According to DD-RSH-CAM, a F dopant on an O site (F_O) in ordered Hf0.5Zr0.5O2 (P2_1) (ordered alloy, substitution at a 2a site surrounded by 2 zirconium, 1 hafnium and 1 oxygen atoms, on average 2.21 Å away) (remark: a charge may not be stable; the carriers may be the host's own; this method missed its lab check) has a charge-state transition level (−/0) referenced to the VBM of 6.10 eV and a charge-state transition level (−/0) under the CBM of 0.64 eV.
According to B2GP-PLYP-D3(BJ)//ωB97X-D3(BJ), gaseous SiI(OMe) (name: iodo(methoxo)silicon) (remark: not checked against measurements) has an ionisation energy (vertical) of 8.92 eV, an ionization energy (adiabatic) of 8.57 eV, an electron affinity at the fixed neutral geometry of 0.35 eV, an adiabatic electron affinity of 0.78 eV and an anion vertical detachment energy of 1.18 eV.
According to r2SCAN ΔSCF on r2SCAN+rVV10 geometries, a surface Si atom (bonded to 3 Si, and to S of the adsorbate; 0.5 Å below the adsorbate-free surface's top heavy atom) beside intact adsorbed EtSH on bare Si(100), with buckled dimers (p(2×2)) (coverage 0.85 per nm²) (remark: its lab check passed, but had no case like this; at best metastable, as a reacted form is lower) has a Si 2p3/2 BE (vs. E_vac of the adsorbate-free surface, one-point calibration to experiment) of 104.86 eV, a Si 2p3/2 binding energy shift relative to the substrate peak of 0.61 eV, an initial-state contribution to the substrate-referenced silicon 2p3/2 binding-energy shift of 0.54 eV and a final-state (screening) contribution to the Si 2p3/2 binding energy shift from the substrate line of 0.07 eV.
At the r2SCAN+rVV10 level, one NO molecule in organosilicate glass (SiCOH) with 25% of the bridging O atoms replaced by CH2 (Si32C16O48H32 supercell) (at rest in the lowest-energy site of one cell, centered 2.94 Å from the nearest atom of the pristine glass, shortest contact N–H 2.64 Å) (remark: the glass is a bond-switching model; the search can miss sites where the gas takes an electron or reacts) shows an ω_harm of the guest (highest mode, fixed host) of 1970 cm^-1, a harmonic wavenumber ν̃ of the 2nd highest guest mode in a rigid glass matrix of 130 cm^-1, a harmonic vibrational frequency of the guest's 3rd highest mode with the glass atoms frozen of 70 cm^-1, a 4th largest harmonic wavenumber of the guest species with the host immobilized of 60 cm^-1, a 5th largest harmonic wavenumber of the guest species with the host immobilized of 50 cm^-1 and a 6th largest harmonic wavenumber of the guest species with the host immobilized of 40 cm^-1.
According to r2SCAN+rVV10, a free-standing (100) slab of tetragonal (P42/nmc) HfO2 with 8 cation layers (hkl in the 3.6 × 3.6 × 5.2 Å cell setting, 3 NH3/37 Å² adsorbed on each face) (remark: not checked against measurements; some molecules are loosely bound and turn easily; sensitive to the arrangement of H) has an average Bader charge of O bonded to 3 cations at the surface with the higher vacuum level of -1.32 e, a mean length of the bonds from μ_2-OH to cations on the higher-vacuum-level face of 2.33 Å and an average Bader charge of OH bonded to 2 cations on the surface with the higher vacuum level of -0.72 e.
At the HSE06 ΔSCF on r2SCAN geometries level, an O atom (neighbours Ga at 1.90 Å (which has 4 O), Zn at 1.99 Å (4 O), Zn at 2.19 Å (5 O), In at 2.25 Å (6 O)) in a-InGaZnO4 (cooling rate 3 K/ps) (defect-free, melt-quenched sample 2) (remark: not checked against measurements; a learned potential made the glass) shows an oxygen 1s core-level binding energy minus its mean value in the film without defects of 0.45 eV.
At the HSE06-D3//r2SCAN+rVV10 level, H2S adsorbed on Ge(111)-(1×1)-H with monolayer H termination of the top Ge atoms (molecularly adsorbed at 0.80 per nm²) (remark: not checked against measurements) shows an E_ads (negative for stable adsorption) of -0.19 eV.
At the r²SCAN level, silicon at the Σ7 (321)[-111] symmetric tilt grain boundary in body-centered cubic molybdenum (solute at the most compressed Mo site of the GB, 1 atom per 0.93 nm²) (remark: this method missed its lab check) shows a dopant or impurity segregation energy, bulk Mo substitutional site as zero (negative if trapped) of -1.01 eV.
At the DD-PBE0 on HSE06 geometries level, N on O's site in rutile SnO2 (P42/mnm) (charge +1, spin 1, about Cs symmetry, nucleus: Sn with 6 O at 2.05 to 2.10 Å, 4.83 Å from the atom with the most spin) (remark: this charge is never the stable one) shows a net spin within the atom's Voronoi cell of 0.000 electrons.
At the r²SCAN level, V_O + F near the interface of a-Al2O3 on a-InGaZnO4 (0.7 Å into the a-InGaZnO4 from interface 2) (remark: one site in one model; a lower structure may be missing; not checked against measurements) shows a ΔE of the passivation reaction with F2 molecules as reference, EF = midgap of a-InGaZnO4 (ΔE < 0 exothermic) of -4.37 eV and an energy change on passivation from HF, evolving 1/2 H2, with the Fermi level at midgap of amorphous InGaZnO4 (exothermic < 0) of -1.55 eV.
At the r2SCAN + Landauer transport level, the (11-27)[1-100] symmetric tilt grain boundary in hcp Hf (remark: this method missed its lab check; may depend on the cell's size) shows a resistance-area product of 2.07 fΩ m², a mean electron reflection probability of 54.2 % and a G/A (Landauer) of 0.2621 ×10¹⁵ S/m².
According to r²SCAN, Ti-doped antipolar orthorhombic Pbca Hf0.5Zr0.5O2 with 18.8% of the cation sites occupied by Ti (zero pressure, one Hf13Zr13Ti6O64 SQS) (remark: not checked against measurements) has a shortest pseudocubic lattice parameter of 4.965 Å, an intermediate pseudocubic lattice parameter of 5.033 Å and a long-axis lattice parameter of the pseudocubic cell of 5.198 Å.
At the GGA-PBEsol level, a single Ru adatom on V(110) (remark: the same calculation in r2SCAN+rVV10 missed its lab check on barriers) shows a lowest-barrier direction's hop activation energy of 0.363 eV.
At the detailed balance with unit sticking on optB88-vdW//rev-vdW-DF2 level, Al(acac)(CH3)2 adsorbed on Al-terminated θ-CuAl2(001) (acac: acetylacetonate) (remark: the same calculation in rev-vdW-DF2 missed its lab check on binding energies) shows a log10(kd/s⁻¹) for desorption at 200 °C of -2.0, a log10(kd/s⁻¹) for desorption at 300 °C of 1.9 and a log10(kd/s⁻¹) for desorption at 400 °C of 4.6.
According to rev-vdW-DF2, an adlayer of acac on Rh(211) (1.78 nm² cell, acac: acetylacetonate) has a work function Φ at 3.9 nm⁻² of 3.48 eV and a mean net charge per adsorbate from Bader analysis, coverage 3.9 per nm² of -0.53 e.
At the HSE06 + Boltzmann transport with a constant relaxation time level, AuCu3-type ScIn3 (r²SCAN geometry) (remark: the same calculation in r2SCAN missed its lab check on Hall coefficients for a constant mean free path) shows a weak-field ordinary Hall coefficient at 295 K of -3.94 ×10⁻¹⁰ m³/C.
According to LDA, the perovskite phase of PbSnO3 (fully relaxed, space group R3c, pseudocubic a ≤ b ≤ c, single-domain response at constant strain, 0 K) (remark: not checked against measurements; the cell is polar, so this may be a frozen ferroelectric's response) has a dielectric constant along c between fields of ±1 MV/cm of 51.5, a field-induced polarization at 1 MV/cm along c (stiffer field polarity) of 4.05 μC cm⁻², an energy-storage density W at E = 1 MV/cm (E ∥ c, stiffer polarity) of 1.93 J/cm³, a polarization change ΔP from 0 to 1 MV/cm along the softer of the ±c directions of 4.89 μC cm⁻² and a volumetric energy density stored on charging to 1 MV/cm along c with the softer bias polarity of 2.52 J/cm³.
According to r2SCAN+rVV10, the reaction MoOCl4 → MoOCl3* + Cl* at a full inhibitor layer of butanethiol (bound by BuSH → C4H9* + S* + ½ H2; 2.7 per nm²), less one molecule per cell, on clean W(110) surface (surface cell area 1.48 nm²) (remark: not checked against measurements; other bonds change too) has an energy change of reaction from isolated reactants to adsorbed products of -5.64 eV.
At the transition-state theory on optB88-vdW//r2SCAN+rVV10 level, the reaction Hf(NMe2)4 → C8H23HfN4* + H* (by C-H scission; Hf(NMe2)4 = tetrakis(dimethylamido)hafnium) at a full inhibitor layer of methanesulfonic acid (bound by MeSO3H → CH3SO3* + ½ H2; 5.4 per nm²) on clean Cu(111) surface (supercell area 1.48 nm², p_gas = 10 Pa) (remark: not checked against measurements; an inhibitor lifts off the surface, over an unknown barrier; an unconfirmed saddle; includes a rearrangement of the surface; the inhibitors move aside, over an unknown barrier; the reference layer relaxed to a lower form; with estimated vibrations) shows an Arrhenius activation energy referenced to the adsorbed state at 250 °C of 0.88 eV, a lg(k/s⁻¹) for the reaction starting from the adsorbed state, 250 °C of 1.5, a log10(k_rev/s⁻¹) at 250 °C of -3.5 and a log10 of the reactive sticking probability at 250 °C of -10.8.
According to HISS, a substitutional As dopant (As_C) in cubic diamond (carbon) (total magnetic moment 0 μB for q = +1 and 1 μB for q = 0) (remark: such values missed their lab check) has a luminescence band width at 0 K for capture of a hole by the defect with charge 0 of 0.33 eV.
At the ωB97M-V//ωB97X-D3(BJ) level, gaseous MoCl5(NMe3)⁻ (anion of: pentachloro(trimethylamine)molybdenum) shows a lowest-energy spin multiplicity of 3.
According to LC-ωPBE-D3(BJ)/SMD//B3LYP-D4, the aqueous-phase attack of the NH2O⁻ ion that cleaves the Si–N bond of Si(OH)3-NHSiH3 (a cluster representing silicon nitride) (3 additional explicit water molecules, 1 M etchant, associative mechanism) (remark: this method missed its lab check; the change with temperature is unreliable; ωB97M-V's Si-N barriers are far below those from measured etch rates) has a log10 k (Eyring, per bond, k in s⁻¹, 80 °C, 1 M etchant) of 4.8.
At the r2SCAN-D4//ωB97X-D3(BJ) level, the gas-phase dissociative ionization e⁻ + BH2(NHtBu) → BH2⁺ + NHtBu + 2 e⁻ (remark: not checked against measurements) shows a thermochemical threshold at 0 K of 14.09 eV.
At the r2SCAN on r2SCAN+rVV10 geometries level, a surface Zr atom (bonded to 6 O, and to O of the adsorbate; 1.2 Å below the adsorbate-free surface's top heavy atom) beside reacted H2O (split into OH (on Zr) and H (on O)) on clean monoclinic ZrO2(-111) slab (adsorption density 0.75 nm⁻²) (remark: other products may be lower) shows a net Bader charge of the zirconium atom in the ground state of 2.66 e and a Bader atomic charge q(Zr) in the core-hole final state, hole charge counted of 2.71 e.
According to r2SCAN+rVV10, pseudomorphic Rh/Pt(100) (2 ML coverage) has a WF of 4.99 eV, a min. distance, first deposited layer to substrate platinum atoms of 2.74 Å, a QTAIM (Bader) charge per atom of the first layer of 0.17 e, an absolute Hirshfeld spin moment per atom of the top layer of 0.74 μ_B and a d-band centre of the outermost atomic layer, referenced to the Fermi energy of -1.75 eV.
At the rev-vdW-DF2//r2SCAN+rVV10 level, the reaction Ge (second layer) + Si (top layer) → Ge (top layer) + Si (second layer) (direct exchange between the top two layers; the two bonded atoms swap places directly, with no adatom or vacancy to help) on H-covered Si(001)-2×1, strained by +3.0% in its plane (2.51 nm² cell) (remark: not checked against measurements) shows a reaction energy of 0.12 eV.
According to r2SCAN+rVV10, the reaction O-H* + Ru(acac)3 → O-Ru(acac)2* + Hacac (Ru(acac)3 = tris(acetylacetonato)ruthenium) at a full inhibitor layer of (dimethylamino)trimethylsilane (bound by SiMe3(NMe2) + H* → SiC3H9* + C2H7N; 2.8 per nm²), less one molecule per cell, on amorphous SiO2 with 4.1 OH per nm² (1.45 nm² cell) (remark: not checked against measurements; one patch of a glass that a learned potential made; the slab has a lower form; the top may be a constrained point on the way into the layer) has a ΔE‡ relative to the separated reactants of 0.86 eV.
According to r2SCAN+rVV10, Si2Cl6 adsorbed on bare NiSi(010), in the setting Pnma, whose b is the shortest axis (coverage 0.89 per nm², reacted: split into Si2Cl4 (on Ni and Si) and 2 × Cl (on Si), 2 Si-Cl bonds opened) (remark: not checked against measurements; the thin slab distorts; the surface is metastable, as it has a lower form; other products may be lower) has a reactive adsorption energy E_ads vs. gas-phase adsorbate (more negative = stronger binding) of -2.79 eV.
At the rev-vdW-DF2 on r2SCAN+rVV10 geometries level, one HF molecule in a-Si:H (10% H, H12Si108 cell) (lowest-energy interstitial site of one cell, centre 2.64 Å from the nearest pristine host atom, shortest contact with the host H···Si 2.40 Å) (remark: not checked against measurements; a learned potential made the glass; for the intact gas, which may also react with the glass) shows an E(host + dissolved gas) − E(host) − E(free gas) of -0.38 eV.
According to r2SCAN on r2SCAN+rVV10 geometries, a Cl atom (bonded to Ga of the surface) of reacted SiH2Cl2 (split into ClH2Si (on As) and Cl (on Ga)) on pristine GaAs(110) (adsorption density 0.74 nm⁻²) (remark: other products may be lower) has a net Bader charge of the chlorine atom in the ground state of -0.62 e, a Bader atomic charge q(Cl) in the core-hole final state, hole charge counted of 0.06 e and a number of electrons gained by the adsorbate on core-hole formation from Bader analysis, which overestimates the charge transfer of 0.26.
According to optB88-vdW//r2SCAN+rVV10, the reaction RuCp2 → C10H9Ru* + H* (by C-H scission; RuCp2 = bis(cyclopentadienyl)ruthenium) at a full inhibitor layer of pyridine (bound by pyridine → pyridine*; 2.5 per nm²), less one molecule per cell, on bare Ru(0001) (1.57 nm² cell) (remark: not checked against measurements) has an energy change of reaction from isolated reactants to adsorbed products of -1.05 eV.
At the GGA-PBEsol level, wurtzite Al0.67Sc0.33N co-doped with Mg (4.17% of cation sites) and Hf (4.17% of cation sites) (zero pressure, one Al28Sc16Hf2Mg2N48 SQS) (remark: the same calculation in HSE06 missed its lab check) shows a calculated Eg (counting any defect levels) of 2.98 eV.